GGA-PBEsol predicts that Zr2GaSb3 [P-4m2] has a magnetic moment per atom of 0.00 μ_B/atom.
G0W0 from r2SCAN gives InBiBa<sub>2</sub>S<sub>5</sub> [Cmc2<sub>1</sub>] a calculated minimum direct gap minus fundamental gap from G0W0, excluding exciton binding of 0.45 eV.
r2SCAN+rVV10 predicts that C<sub>4</sub>S<sub>6</sub> [P2<sub>1</sub>/c] (remark: no self-trapped carrier was found) has a hole self-trapping energy of 0.00 eV.
QSGW predicts that In<sub>2</sub>Ca<sub>2</sub>O<sub>5</sub> [Pnma] has a lowest direct quasiparticle bandgap at the QSGW level of 4.55 eV.
r²SCAN predicts that the CdAg<sub>2</sub>SiTe<sub>3</sub>Se(100) surface [P1] has a surface energy per unit area of 0.26 J/m^2.
r²SCAN gives the Au<sub>2</sub>Pd<sub>3</sub>Mg<sub>3</sub>(112) surface [Pmmm] a surface energy per unit area of 1.19 J/m^2.
r2SCAN+rVV10 gives FeMoO4 [P-1] a crystal density of 4.56 g/cc, a ΔE vs. competing phases of 57 meV per atom and an energy of cohesion of 5.63 eV atom⁻¹. Experimentally, FeMoO4 (β (MnMoO4 type, monoclinic), C2/m) has a density of 4.368 g/cm³ (X-ray density).
r2SCAN, at 300 K with vibrations predicts that ZnMgO<sub>2</sub> [P3m1] has a vibrationally corrected r²SCAN volume at 300 K of 11.92 Å³ per atom.
r²SCAN gives InPd<sub>2</sub>Ho<sub>2</sub> [P4/mbm] an E<sub>form</sub> of -0.96 eV atom⁻¹.
a search for hops corrected in HSE06 (with a learned potential, which alone relaxed some or all structures) predicts that Gd2Si2O7 [P21/c] (ion: H, by: interstitial, directions: 1) has a HSE06 migration barrier of interstitial H along the lowest-energy path of 1.06 eV.
r²SCAN gives MgSc<sub>2</sub>Ge<sub>2</sub> [P4/mbm] a calculated band gap of 0.00 eV.
r²SCAN gives Sc<sub>5</sub>GeTe<sub>4</sub> [C2/m] a volume of 24.7 Å³ per atom.
r2SCAN+rVV10 gives indium triphosphide [R-3m] a magnetic moment per atom of 0.00 μ_B/atom.
a fit to the RPA's screening (on r2SCAN's bands) predicts that AsTeS2 [P1] has an inverse screening length μ of 1.14 Å⁻¹.
r²SCAN predicts that Ir<sub>5</sub>Fe [C2/m] has a bulk modulus B of 330 GPa.
r2SCAN+rVV10 predicts that Lu<sub>4</sub>GeSe<sub>3</sub> [I4/mmm] has an E<sub>form</sub> of -1.72 eV atom⁻¹.